Simulation summary

| formula | space group | method | electronic DOS in a window of about ±0.4 eV centered on the Fermi energy [states/eV per atom] |
|---|---|---|---|
| tetragonal Al₈NiZr₂ | P4/mmm, no. 123 | HSE06 | 0.311 |